Simulation summary

Crystal  Space group  Case  Method  Remark  Result
gas-phase dissociative ionization e⁻ + TiCl3(OiPr) → TiCl3⁺ + OiPr + 2 e⁻  -  -  B2GP-PLYP-D3(BJ)//ωB97X-D3(BJ)  not checked against measurements  thermochemical threshold energy at 0 K 13.21 eV
pristine aluminum (111) substrate  -  C atom (in C3H9Si; bonded to 3 H and Si; one of 3 alike) of the adsorbed product of the step SiMe3(NMe2) → SiMe3* + NMe2*, adsorption density 0.91 nm⁻²  r²SCAN ΔSCF on r²SCAN+rVV10 geometries  its lab check passed, but had no case like this; the product may have lower forms  core-level C 1s binding energy (from the Fermi level, calibrated to one measured line) 283.90 eV
amorphous InGaZnO4 (cooled at 3 K/ps)  -  O atom (neighbours Ga at 1.85 Å (which has 4 O), Zn at 1.96 Å (3 O), Zn at 1.99 Å (5 O); 2.73 Å from the defect) at an O vacancy (charge +1; the missing O was bonded to 1 In, 1 Ga and 1 Zn; nearest metals In at 1.8 Å, Ga at 2.2 Å, Zn at 2.2 Å, Zn at 2.8 Å and Ga at 3.0 Å)  HSE06 on r²SCAN geometries  not checked against measurements; a learned potential made the glass; it may ionize in a larger cell; this form is never the stable one in HSE06  isotropic ¹⁷O hyperfine coupling -88.0 MHz; principal ¹⁷O hyperfine value (smallest in size) -79.0 MHz; principal ¹⁷O hyperfine value (middle in size) -79.0 MHz; principal ¹⁷O hyperfine value (largest in size) -106 MHz
sulfur at the coincidence interface joining Rh(111) to bcc Ta(110)  -  area per solute 0.75 nm², surface cell ratio 6:5, relative rotation 19.5°, residual Ta strain -0.4% / -2.4%  RPBE  the same calculation in r2SCAN missed its lab check; an idealized interface, with no sites tried inside the Ta; the conductor would break within itself first  Rice-Wang change in the work of separation per solute atom (negative if embrittling) (solute on the Ta fracture surface) -3.51 eV
gas-phase reaction Mn(nacnac)2 → Mn(nacnac) + nacnac  -  nacnac: N,N'-dimethyl-2,4-pentanediiminato  ωB97M-V//PBE0-D3(BJ)  not checked against measurements  bond dissociation enthalpy at 298 K 417.2 kJ/mol; Gibbs energy of reaction at 298 K and 1 bar 356 kJ/mol; Gibbs energy of reaction at 500 K and 1 bar 311 kJ/mol; Gibbs energy of reaction at 700 K and 1 bar 267 kJ/mol
V_N near the Al2O3/Al0.25Ga0.75N(0001) interface  -  6.1 Å into the Al0.25Ga0.75N from interface 2, the N face, (000-1), of Al0.25Ga0.75N against Al2O3, total charge +2, reaction: H in the N vacancy → the vacancy + H on a nearby anion  r²SCAN + harmonic transition-state theory  one path at one site in one model; only H's modes are counted; no tunnelling; not checked against measurements  kinetic isotope effect on the forward rate, hydrogen over deuterium (at 125 °C) 1.1; kinetic isotope effect on the forward rate, hydrogen over deuterium (at 400 °C) 1.3
orthorhombic HfO2  No. 29  substitutional F on the O site next to a Hf vacancy defect (FO–VHf), global-minimum configuration found for each charge state  HSE06 hybrid DFT  not checked against measurements  lowest principal value of the elastic dipole (positive if it expands the crystal) (charge -1, Fermi level at the valence band top) -1.5 eV; middle principal value of the elastic dipole (positive if it expands the crystal) (charge -1, Fermi level at the valence band top) 7.9 eV; highest principal value of the elastic dipole (positive if it expands the crystal) (charge -1, Fermi level at the valence band top) 14.9 eV
tetragonal CdHg2  No. 139  r²SCAN geometry  HSE06 hybrid DFT  the lattice has imaginary phonons at 295 K in one or more functionals  product ρλ of resistivity and mean free path (constant mean free path, along a) 12.2 ×10⁻¹⁶ Ω m²; product ρλ of resistivity and mean free path (constant mean free path, along c) 9.80 ×10⁻¹⁶ Ω m²; product ρλ of resistivity and mean free path (constant mean free path, from the conductivity's mean over directions) 11.3 ×10⁻¹⁶ Ω m²
clean (110) surface of tungsten  -  (cyclopentadienyl)trimethoxohafnium adsorbed on a full inhibitor layer of aniline (bound by aniline → C6H6N* + ½ H2; 2.0 per nm²), supercell area 1.48 nm², p_gas = 10 Pa  transition-state theory on rev-vdW-DF2//r²SCAN+rVV10  not checked against measurements; with estimated vibrations  log10 of the equilibrium fractional coverage by the intact molecule, ignoring reactions (250 °C) -6.5
F⁻ attack on Si(OH)3-CH2SiH3 (a cluster representing SiC or SiCO) with Si–C cleavage in water  -  6 additional explicit H₂O, etchant at 1 mol L⁻¹, associative reaction path  r²SCAN-D4/SMD//B3LYP-D4  this method missed its lab check  Gibbs energy of the reactant complex relative to the separated reactants (25 °C) -10.8 kJ/mol; Gibbs energy of the first transition state relative to the separated reactants (Si-F forms, 25 °C) 42.3 kJ/mol; Gibbs energy of the intermediate relative to the separated reactants (adduct, 25 °C) 29.1 kJ/mol; Gibbs energy of the second transition state relative to the separated reactants (Si-C breaks and H transfer, 25 °C) 121.9 kJ/mol; Gibbs energy of the product complex relative to the separated reactants (25 °C) -75.9 kJ/mol
fluorine incorporated in place of oxygen in an amorphous oxide of In, Ga and Zn in the atomic ratio 3:2:1  -  -  DD-PBE0  a learned potential made the glass; not checked against measurements; some of its traps are shallow in r2SCAN, and may ionise in a larger cell  standard deviation over sites of the transition level (+1/-1) 0.29 eV
wurtzite ZnO  -  substitutional As on the O site (AsO), charge state -1, free-carrier scattering neglected, defect concentration 1 × 10²⁰ cm⁻³, directionally averaged  r²SCAN + T-matrix and Boltzmann transport  this method missed its lab check on dopants that give free carriers; the defect's scattering is probably a little low  lattice thermal conductivity at 200 K 40.2 W/(m K); lattice thermal conductivity at 400 K 21.6 W/(m K); lattice thermal conductivity at 600 K 14.6 W/(m K)
polar orthorhombic (Pca21) Hf0.5Zr0.5O2 with Si on 3.12% of the cation sites and uncompensated vacancies on 3.12% of the O sites  -  stress-free, one quasi-random Zr16Hf15SiO62 cell  DFT-LDA  not checked against measurements  mean static permittivity (at fixed strain) 24.1; mean optical permittivity 5.82; static permittivity along the long axis a (at fixed strain) 21.1; static permittivity along b (at fixed strain) 26.4; static permittivity along the polar axis c (at fixed strain) 24.8
α-cristobalite SiO2(101) surface with 4.9 single silanol groups per nm²  -  surface O atom (bonded to H and Si, and to Hf of the adsorbate; 0.3 Å below the adsorbate-free surface's top heavy atom; one of 2 alike) beside intact adsorbed Hf(OMe)4, adsorption density 0.61 nm⁻²  r²SCAN on r²SCAN+rVV10 geometries  -  Bader charge of O (ground state) -1.46 e; Bader charge of O (with the core hole, counting its charge) -0.87 e
cubic SrTiO3  Pm-3m  interstitial Ru  r²SCAN with HSE06 band edges  a lower state may be missing; a further charge may be stable  highest stable charge 4 e; lowest stable charge 0.00 e
β-Ga2O3(010) prehydroxylated to 5.8 terminal and 5.8 bridging OH per nm² and then modified by exchanging 8.7 OH per nm² for Cl  -  1.37 nm² surface cell  rev-vdW-DF2//r²SCAN+rVV10  a rebuilt layer, which a real surface needn't reach  shift of the vacuum level from the unmodified surface (against the potential deep in the slab) 1.58 eV
gadolinium-doped ZrO2 in the polar Pca2_1 phase, Gd on 6.25% of cation sites with compensating V_O on 1.56% of O sites  -  Zr30Gd2O63 SQS (one configuration), (111) film strained biaxially by 0%, collective polarization reversal, o-t-o path  r2SCAN meta-GGA  not checked against measurements  switching barrier 27.7 meV per formula unit; energy of the reversed state relative to the start, with the dopants left in place 15.1 meV per formula unit; spontaneous polarization (half the charge switched along c) 46.1 μC/cm²
tetragonal Pt2Si  No. 139  (101) surface orientation, [010] transport direction, no grain boundaries, purely diffuse surface scattering  r²SCAN + a Boltzmann size-effect model  not checked against measurements; its bulk resistivity comes from a calculation that missed its lab check  thin-film resistivity at 295 K (5 nm thick) 19.0 μΩ cm; thin-film resistivity at 295 K (10 nm thick) 12.5 μΩ cm; thin-film resistivity at 295 K (20 nm thick) 8.89 μΩ cm
amorphous indium zinc oxide with an atomic In:Zn ratio of 1:5  -  O atom (bonded to 1 In and 3 Zn; 3.96 Å from the defect) at an O vacancy holding two H (charge 0; as two H on metals; the missing O was bonded to 1 In and 3 Zn; nearest metals Zn at 2.0 Å, Zn at 2.1 Å, In at 2.4 Å, Zn at 2.6 Å and Zn at 2.6 Å)  HSE06 on r²SCAN geometries  such values missed their lab check; a learned potential made the glass  quadrupole coupling C_Q of ¹⁷O 1.75 MHz
amorphous In-Ga-Zn oxide (In:Ga:Zn = 10:1:1)  -  O atom (bonded to 3 In; 3.42 Å from the defect) at an O vacancy holding one H (charge +1; as H on metal; the missing O was bonded to 4 In; nearest metals In at 2.2 Å, In at 2.2 Å, In at 2.5 Å, In at 3.1 Å and Zn at 3.4 Å)  r2SCAN meta-GGA  such values missed their lab check; a learned potential made the glass  quadrupole coupling C_Q of ¹⁷O 6.23 MHz; field-gradient asymmetry η 0.56
amorphous TiO2  -  reaction Ti-O + H2 → Ti-H + H-O of one molecule with one Ti-O bond, at one 2.22 Å bond picked as typical, with the attacked Ti bonded to 6 O, and the leaving O to 4 Ti at angles of 101°, 109° and 141° to the bond  rev-vdW-DF2 on r²SCAN+rVV10 geometries  barely checked against measurements; a learned potential made the glass; other bonds change too; probably about 0.2 eV too low, to judge by coupled cluster on molecules; the search is unsure in glasses with a metal; reducing the cations instead may be far more favourable  activation barrier (from the molecule's lowest state beside the bond) 1.73 eV
rock salt AlN with Y on 16.7% of the cation sites  -  stress-free, one quasi-random Al40Y8N48 cell  r²SCAN+rVV10  this method missed its lab check  energy relative to the wurtzite phase 365.4 meV per formula unit
the gas-phase reaction Ge(OiPr)2 → Ge(OH)(OiPr) + propene  -  -  transition-state theory on ωB97M-V//PBE0-D3(BJ)  not checked against measurements  log10 of the high-pressure rate constant in s⁻¹ (200 °C) -14.7; log10 of the high-pressure rate constant in s⁻¹ (300 °C) -9.8; log10 of the high-pressure rate constant in s⁻¹ (400 °C) -6.2
gas-phase ion-pair formation e⁻ + SiMe3(OiPr) → SiMe3⁺ + OiPr⁻ + e⁻  -  -  r²SCAN-D4//ωB97X-D3(BJ)  not checked against measurements  thermochemical threshold energy at 0 K 9.40 eV
CH3C(C)CC(CH2)CH2 on the (10-15) surface of ruthenium  -  -  rev-vdW-DF2  -  net Bader charge on the adsorbate -1.21 e; work function change on adsorption (one adsorbate per 1.35 nm²) -0.48 eV; highest harmonic wavenumber of the adsorbate 3043 cm-1
rutile (110) TiO2/SnO2 SL  -  P2/m phase, 2/1 cation-layer periodicity, no external stress  r²SCAN+rVV10  not checked against measurements; the rutile cell can't hold a distortion that may lower it  share of O in the valence band edge 0.99; share of Ti in the conduction band edge 0.93; share of O in the conduction band edge 0.06
orthorhombic TiSi2  No. 70  randomly placed Ti atoms on Si sites, c = 11.9/100 per lattice site, or 18% relative to Si sites only  LDA on PBEsol geometries  a cell changed shape, which a film might not allow  density of states at the Fermi level 0.65 states/(eV atom)
substitutional Cr–S vacancy complex, with Cr at the Mo site, in freestanding monolayer 2H-MoS2  -  -  HSE06 hybrid DFT  such values missed their lab check  transition level above valence band (+1/0) 0.17 eV; transition level below conduction band (+1/0) 2.05 eV; transition level relative to the vacuum level (+1/0) -6.21 eV; transition level above valence band (0/-1) 1.28 eV; transition level below conduction band (0/-1) 0.95 eV; transition level relative to the vacuum level (0/-1) -5.10 eV
magnesium-doped Hf0.5Zr0.5O2 in the polar Pca2_1 phase, Mg on 6.25% of cation sites with compensating V_O on 3.12% of O sites  -  zero stress, one Hf15Zr15Mg2O62 SQS supercell, best unconstrained minimum-energy path found for switching 32 f.u.  DFT-LDA  not checked against measurements  switching barrier 20.7 meV per formula unit
orthorhombic AuTe2Cl  No. 63  r2SCAN cell and atomic positions, with b > c > a  HSE06 hybrid DFT  without dispersion, so weakly bound layers or chains may lie too far apart; its Fermi surface is small, so slight doping could change this greatly  ballistic conductance per area (across the (111) plane) 0.0183 ×10¹⁵ S/m²
dissociative electron attachment to gas-phase ReCl2 yielding Cl⁻ and ReCl  -  -  PBE0-D3(BJ)//ωB97X-D3(BJ)  not checked against measurements; a ground state's spin is unsure  thermochemical threshold energy at 0 K 1.10 eV
reaction Ni(dmap)2* → Ni(CH3N(CH2)CH2CH(CH3)O)(dmap)* + H* on Ni(111)  -  dmap: 1-dimethylamino-2-propoxide  rev-vdW-DF2  this method puts whole depositions too far uphill  reaction energy (each species adsorbed separately) -0.37 eV